| Crystal | Symmetry | Case | Functional | Surface energy γ [J/m^2] |
|---|---|---|---|---|
| InGaAlP3 | P3m1 | (11-20) surface, film thickness 4.0 Å | DFT-PBEsol | 0.65 |